First-principles data

Compound, Case, Method, Remark, Result
F at an interstitial site in amorphous In-Zn oxide (In:Zn = 2:1 at. ratio), "site occupied as fluoride at defect charge -1, F shared by two In cations 2.15 and 2.29 Å away, electron chemical potential at the CBM, ½F2 reference state", HSE, a learned potential made the glass; not checked against measurements; one site in one model, E^f (q = -1) -3.20 eV
Al(CH3CH(CH2)CH3)(acac) adsorbed on Al/Sc-terminated Al3Sc(111), acac: acetylacetonate, rev-vdW-DF2, this method missed its lab check, "formation energy ΔE_f with respect to solid aluminum and gaseous CH4, H2O and H2 4.58 eV"
cyclo[CH2CH2CH2CHCHCH] adsorbed on Mo/Si-terminated tetragonal MoSi2(110), -, r2SCAN+rVV10//rev-vdW-DF2, the same calculation in rev-vdW-DF2 missed its lab check, ΔE_form (ref. CH4(g) and H2(g)) 5.12 eV
interstitial O in non-crystalline InGaZnO4, "at a site where it rests at charge 0 as a peroxide ion, with O bonded to Ga at 2.00 Å, Zn at 2.28 Å, and O bonded to Ga at 1.93 Å, Zn at 2.14 Å, In at 2.43 Å, Fermi level at the conduction band minimum, against ½O2", HISS, "a learned potential made the glass; not checked against measurements, and a related check on crystals missed; a single hole may be bound too weakly; one site in one model; a lower form of another sort isn't counted", E^f (q = -1) 0.18 eV
CF2 on the (0001) surface of ruthenium precovered with 3.9 carbon atoms per nm², slab cell with a surface area of 1.02 nm², optB88-vdW//rev-vdW-DF2, the same calculation in rev-vdW-DF2 missed its lab check on clean surfaces; the search may have missed a lower arrangement of the layer, "formation energy E_f with respect to gaseous HF, CH4 and H2 1.99 eV; coverage-induced change in adsorption energy from the clean surface (positive if weaker) 0.08 eV"
cyclo-C(CHCH2)CHCHCHCH adsorbed on Rh(111), -, optB88-vdW//rev-vdW-DF2, the same calculation in rev-vdW-DF2 missed its lab check, ΔE_form (ref. CH4(g) and H2(g)) 5.14 eV
TiHI3 adsorbed on Al-terminated γ-TiAl(110), -, optB88-vdW//rev-vdW-DF2, the same calculation in rev-vdW-DF2 missed its lab check, formation energy referenced to solid Ti and gas-phase HI and H2 -6.16 eV
vacant O site near the boundary between non-crystalline SiO2 and non-crystalline InGaZnO4 (model 2), "at a depth of 2.9 Å in amorphous SiO2 from interface 1, 2-fold coordinated by Si, E_F = E_VBM of a-InGaZnO4, relative to molecular O2", r²SCAN, one site in one model; includes a wider rearrangement of the stack; the carrier is trapped on other atoms nearby; not checked against measurements, defect formation energy E_f for q = 0 3.32 eV
TiI2* on N/Ti-terminated TiN(100), -, r2SCAN+rVV10//rev-vdW-DF2, the same calculation in rev-vdW-DF2 missed its lab check, formation energy referenced to solid Ti and gas-phase HI and H2 -4.09 eV
"CH2CC adsorbate on Mo5Si3(110), Si-terminated", -, RPBE//rev-vdW-DF2, the same calculation in rev-vdW-DF2 missed its lab check, ΔE_form (ref. CH4(g) and H2(g)) 4.94 eV
Co(CO)(NO) on Co/Si-terminated CoSi(100) with 15.4 preadsorbed Si atoms per nm², slab cell with a surface area of 1.17 nm², r2SCAN+rVV10//rev-vdW-DF2, "the same calculation in rev-vdW-DF2 missed its lab check on clean surfaces; the surface itself rearranges; the layer rearranges into a higher form than its reference, and a lower one may exist; the slab's lower magnetic state isn't used", "ΔE_f (vs. Co(s), CH4(g), H2O(g), NH3(g), H2(g)) 3.54 eV; coverage-induced change in adsorption energy from the clean surface (positive if weaker) 0.06 eV"
CHCCHCHC adsorbed on Si-terminated C49-TiSi2(021) (axes a < c < b), -, RPBE//rev-vdW-DF2, the same calculation in rev-vdW-DF2 missed its lab check, ΔE_form (ref. CH4(g) and H2(g)) 7.21 eV
CCCHO adsorbed on Mo(110), -, RPBE//rev-vdW-DF2, the same calculation in rev-vdW-DF2 missed its lab check, "formation energy E_f with respect to gaseous CH4, H2O and H2 3.60 eV"
Al(CH3)2 coadsorbed with a pre-existing Cp adlayer (2.4 per nm²) on Al/Ni-terminated NiAl(110), slab cell with a surface area of 1.64 nm², optB88-vdW//rev-vdW-DF2, the same calculation in rev-vdW-DF2 missed its lab check on clean surfaces; the search may have missed a lower arrangement of the layer, formation energy referenced to solid Al and gas-phase CH4 and H2 0.11 eV
intact O2 molecule in the interstitial space of amorphous In–Ga–Zn oxide (In/Ga/Zn = 1/2/1), "void-adjacent site where it sits as triplet O2 in charge state 0, neither O bonded to a metal, E_F at the CBM, relative to O2 gas", HSE, "a learned potential made the glass; not checked against measurements, and a related check on crystals missed; without dispersion; one site in one model; includes a lasting rearrangement of the glass", E^f (q = -2) -0.89 eV
adsorbed CH3N on Ni–Si-terminated NiSi(010) (lattice constants ordered b < a < c), -, r2SCAN+rVV10//rev-vdW-DF2, the same calculation in rev-vdW-DF2 missed its lab check, "formation energy E_f with respect to gaseous CH4, NH3 and H2 0.00 eV"